FeRu5 [Amm2] was studied in r²SCAN, where its elastic stiffness constant C44 equals 168 GPa, its elastic stiffness constant C55 equals 137 GPa and its elastic stiffness constant C66 equals 161 GPa. Within r²SCAN+rVV10, Ba(OH)I·4H2O [P-1] is found to have an elastic stiffness constant C24 of 0.4 GPa, an elastic stiffness constant C25 of 1.2 GPa, an elastic stiffness constant C26 of -1.1 GPa, an elastic stiffness constant C34 of 0.7 GPa, an elastic stiffness constant C35 of 2.2 GPa and an elastic stiffness constant C36 of -1.7 GPa. CaMoO3 [P21/c] was studied in r²SCAN+U, where its elastic stiffness constant C44 equals 110 GPa, its elastic stiffness constant C55 equals 84.1 GPa, its elastic stiffness constant C66 equals 67.2 GPa, its elastic stiffness constant C15 equals 17.1 GPa, its elastic stiffness constant C25 equals -6.1 GPa and its elastic stiffness constant C35 equals 0.3 GPa. Zr7O8N4 [P-1] was studied in r²SCAN, where its elastic stiffness constant C11 equals 310 GPa, its elastic stiffness constant C12 equals 135 GPa, its elastic stiffness constant C13 equals 145 GPa, its elastic stiffness constant C22 equals 294 GPa, its elastic stiffness constant C23 equals 129 GPa and its elastic stiffness constant C33 equals 279 GPa. Li2La2Si3 [Cmcm] was studied in r²SCAN, where its elastic stiffness constant C44 equals 37.4 GPa, its elastic stiffness constant C55 equals 65.1 GPa and its elastic stiffness constant C66 equals 51.9 GPa. thallium indium disulfide-III was studied in r²SCAN, where its elastic stiffness constant C11 equals 90.8 GPa, its elastic stiffness constant C12 equals 39.7 GPa, its elastic stiffness constant C13 equals 33.0 GPa, its elastic stiffness constant C33 equals 88.5 GPa and its elastic stiffness constant C44 equals 23.0 GPa. MgSO4·H2O [C2/c] was studied in r²SCAN, where its elastic stiffness constant C11 equals 144 GPa, its elastic stiffness constant C12 equals 65.5 GPa, its elastic stiffness constant C13 equals 31.2 GPa, its elastic stiffness constant C22 equals 89.1 GPa, its elastic stiffness constant C23 equals 26.8 GPa and its elastic stiffness constant C33 equals 83.8 GPa. Within r²SCAN, IrAu2Zn8 [Immm] is found to have an elastic stiffness constant C44 of 59.1 GPa, an elastic stiffness constant C55 of 61.1 GPa and an elastic stiffness constant C66 of 46.5 GPa. Ge2SeS [Pmc21] was studied in r²SCAN+rVV10, where its elastic stiffness constant C44 equals 18.6 GPa, its elastic stiffness constant C55 equals 20.5 GPa and its elastic stiffness constant C66 equals 40.7 GPa. LaRhGa3 [Cmcm] was studied in r²SCAN, where its elastic stiffness constant C44 equals 54.7 GPa, its elastic stiffness constant C55 equals 69.1 GPa and its elastic stiffness constant C66 equals 46.3 GPa. C6H11N2O4P [P-1] was studied in r²SCAN+rVV10, where its elastic stiffness constant C11 equals 30.3 GPa, its elastic stiffness constant C12 equals 7.8 GPa, its elastic stiffness constant C13 equals 8.4 GPa, its elastic stiffness constant C22 equals 35.2 GPa, its elastic stiffness constant C23 equals 4.7 GPa and its elastic stiffness constant C33 equals 32.7 GPa. Nd2AuP3 [Pnma] was studied in r²SCAN, where its elastic stiffness constant C11 equals 139 GPa, its elastic stiffness constant C12 equals 55.5 GPa, its elastic stiffness constant C13 equals 69.5 GPa, its elastic stiffness constant C22 equals 153 GPa, its elastic stiffness constant C23 equals 40.7 GPa and its elastic stiffness constant C33 equals 103 GPa. Ba2Al2Sb3 [C2/m] was studied in r²SCAN+rVV10, where its elastic stiffness constant C44 equals 17.7 GPa, its elastic stiffness constant C55 equals 21.6 GPa, its elastic stiffness constant C66 equals 12.3 GPa, its elastic stiffness constant C15 equals -5.1 GPa, its elastic stiffness constant C25 equals 0.7 GPa and its elastic stiffness constant C35 equals 2.1 GPa. Mn2Ti3O8 [C2/m] was studied in r²SCAN+U, where its elastic stiffness constant C44 equals 67.4 GPa, its elastic stiffness constant C55 equals 48.7 GPa, its elastic stiffness constant C66 equals 17.8 GPa, its elastic stiffness constant C15 equals 18.7 GPa, its elastic stiffness constant C25 equals -8.2 GPa and its elastic stiffness constant C35 equals -56.9 GPa. VCr2B4 [Immm] was studied in r²SCAN, where its elastic stiffness constant C44 equals 230 GPa, its elastic stiffness constant C55 equals 240 GPa and its elastic stiffness constant C66 equals 260 GPa. Within r²SCAN, LiUN2 [I41/amd] is found to have an elastic stiffness constant C11 of 261 GPa, an elastic stiffness constant C12 of 114 GPa, an elastic stiffness constant C13 of 122 GPa, an elastic stiffness constant C33 of 220 GPa, an elastic stiffness constant C44 of 62.1 GPa and an elastic stiffness constant C66 of 99.5 GPa. Ba2IrGe2 [C2/m] was studied in r²SCAN, where its elastic stiffness constant C11 equals 43.8 GPa, its elastic stiffness constant C12 equals 32.8 GPa, its elastic stiffness constant C13 equals 21.7 GPa, its elastic stiffness constant C22 equals 96.5 GPa, its elastic stiffness constant C23 equals 19.2 GPa and its elastic stiffness constant C33 equals 72.9 GPa. Within r²SCAN+U, Bi3MnO7 [Pm] is found to have an elastic stiffness constant C44 of 54.3 GPa, an elastic stiffness constant C55 of 42.9 GPa, an elastic stiffness constant C66 of 56.7 GPa, an elastic stiffness constant C15 of -2.6 GPa, an elastic stiffness constant C25 of -16.2 GPa and an elastic stiffness constant C35 of -9.9 GPa. Within r²SCAN, Y4Cu2In5 [P2/m] is found to have an elastic stiffness constant C46 of 2.5 GPa. RbNbB2O6 [Pmn21] was studied in r²SCAN, where its elastic stiffness constant C11 equals 141 GPa, its elastic stiffness constant C12 equals 24.5 GPa, its elastic stiffness constant C13 equals 23.7 GPa, its elastic stiffness constant C22 equals 99.9 GPa, its elastic stiffness constant C23 equals 27.3 GPa and its elastic stiffness constant C33 equals 66.1 GPa. SrAs2O6 [P-31m] was studied in r²SCAN, where its elastic stiffness constant C11 equals 297 GPa, its elastic stiffness constant C12 equals 113 GPa, its elastic stiffness constant C13 equals 57.9 GPa, its elastic stiffness constant C33 equals 157 GPa, its elastic stiffness constant C44 equals 49.1 GPa and its elastic stiffness constant C15 equals 24.0 GPa. Within r²SCAN, Nb2Co2AlBi [I-42d] is found to have an elastic stiffness constant C11 of 301 GPa, an elastic stiffness constant C12 of 93.1 GPa, an elastic stiffness constant C13 of 88.4 GPa, an elastic stiffness constant C33 of 292 GPa, an elastic stiffness constant C44 of 72.9 GPa and an elastic stiffness constant C66 of 74.9 GPa. Within r²SCAN+rVV10, Ge4SeS3 [P-1] is found to have an elastic stiffness constant C44 of 20.4 GPa, an elastic stiffness constant C55 of 19.9 GPa, an elastic stiffness constant C66 of 17.1 GPa, an elastic stiffness constant C14 of -0.2 GPa, an elastic stiffness constant C15 of -0.5 GPa and an elastic stiffness constant C16 of 19.2 GPa. Within r²SCAN+U, AgNiF6 [R-3] is found to have an elastic stiffness constant C11 of 62.7 GPa, an elastic stiffness constant C12 of 3.5 GPa, an elastic stiffness constant C13 of 35.6 GPa, an elastic stiffness constant C33 of 93.2 GPa, an elastic stiffness constant C44 of 46.0 GPa and an elastic stiffness constant C14 of -20.6 GPa.